| Compound | Case | Theory | Remark | Bond length S-C [Å] | Bond length S-Hf (to the surface) [Å] | Height above the adsorbate-free surface's top heavy atom [Å] |
|---|---|---|---|---|---|---|
| hydroxylated (1̄11) surface of monoclinic HfO₂ with 2.3 terminal and 2.3 bridging OH groups per nm² | S atom (in COS; bonded to C, and to Hf of the surface) of reacted COS (turned into CHO2S (with OH from the slab, on Hf)), θ = 0.76 nm⁻² | r2SCAN+rVV10 | other products may be lower | 1.71 | 2.80 | 0.8 |